First-principles data

We ran rev-vdW-DF2 on SnGeSe4 (space group I-4) (remark: doubtful: it relaxed to a cell whose proportions differ from the given one's by over 8%) and found that its atomic volume is 29 Å³/atom.